First-principles data

Crystal & Symmetry & Functional & Volume [Å³/atom] \\
\hline
CdGaSSb & R3m, No. 160 & PBEsol & 27 \\
La2Se2HF & P-6m2 & r2SCAN & 21 \\